[r2SCAN-D4/SMD//B3LYP-D4 with 12 explicit outer waters] the aqueous equilibrium [Sr(NH3)(H2O)8]²⁺ ⇌ [Sr(NH3)(OH)(H2O)5]⁺ + 2 H2O + H⁺ (remark: the same calculation in ωB97M-V/SMD missed its lab check; the method's mean absolute error on like measurements is 2.6 log units): −log Ka at 25 °C = 10.3